Crystal & Space group & System & Method & Remark & Result & lab value \\
\hline
Sn3Te4 & R-3m & - & r2SCAN meta-GGA & - & volume 33 Å³ per atom & - \\
Cu2S & P43212 & (101) surface & r2SCAN meta-GGA & may be polar & surface energy 0.5 J/m² & - \\
intermetallic Ti$_{3}$Cu$_{4}$Al$_{2}$ & P6$_{3}$/mcm & - & r2SCAN meta-GGA & - & formation energy -0.2 eV per atom & - \\
intermetallic Fe$_{2}$Al$_{3}$ (001) surface & I4/mmm & - & BEEF-vdW, on RPBE's structures & - & adsorption energy of O by BEEF-vdW -1.02 eV; adsorption energy of N by BEEF-vdW -0.44 eV; adsorption energy of N less that of O by BEEF-vdW 0.58 eV & - \\
cobalt monoboride & Pnma & Ni in an interstitial position & r2SCAN meta-GGA & with one B atom pushed out of its site, with the framework broken & binding energy of one added Ni atom -4.97 eV & - \\
YSbSe$_{3}$ & Pnma & - & r2SCAN meta-GGA & - & volume 27 Å³ per atom & - \\
Na$_{2}$Mg$_{3}$I$_{8}$ (sodium magnesium iodide) & R-3m & - & r2SCAN+rVV10 & - & shear modulus 7 GPa; Young's modulus 19 GPa & - \\
intermetallic Li$_{5}$FePd$_{6}$ & Immm & - & r2SCAN meta-GGA & - & volume 13 Å³ per atom & - \\
Li2WO4-IV & C2/c & - & G0W0 with the Bethe-Salpeter equation (from r2SCAN) & - & energy of the lowest direct exciton by G0W0 and the Bethe-Salpeter equation 4.53 eV; calculated binding energy of the exciton that the optical gap counts 1.53 eV & - \\
Zn2Sn2As3N & C2 & - & HSEsol & - & calculated least direct gap 0.32 eV; density 5.97 g/cm³; energy above competing phases 93 meV/atom & - \\
ordered Hf$_{0.75}$Zr$_{0.125}$Ti$_{0.125}$ & P-6m2 & - & r2SCAN meta-GGA & - & shear modulus 57 GPa; Young's modulus 146 GPa & - \\
AlN & Fm-3m & Be on Al's site & the study of a defect in DD-RSH-CAM (with r2SCAN's lattice and size correction) & - & defect's acceptor level by DD-RSH-CAM, above the valence-band top 0.51 eV; defect's deepest level by DD-RSH-CAM, from the nearer band edge 0.51 eV & - \\
SrBe$_{2}$P$_{2}$ (strontium beryllium phosphide) & I4/mmm & (103) surface plane & the study of adsorption in HSE06 (starting from r2SCAN's structures) & - & adsorption energy of O by HSE06 -0.01 eV; adsorption energy of S by HSE06 -0.53 eV; adsorption energy of O less that of S by HSE06 0.52 eV & - \\
intermetallic Mn$_{5}$Co$_{3}$ (100) surface & Cmmm & - & RPBE & - & adsorption energy of O by RPBE -1.052 eV & - \\
ReB2-type tungsten diboride & - & NSP calculation & r2SCAN meta-GGA & - & density 11.93 g/cm³; cohesive energy 7.15 eV/atom; states at Fermi level 0.107 per eV per atom & WB2 (hexagonal): density 12.75 g/cm³ \\
Hf$_{3}$CP (010) surface & Cmcm & - & r2SCAN meta-GGA & - & surface energy 1.8 J/m² & - \\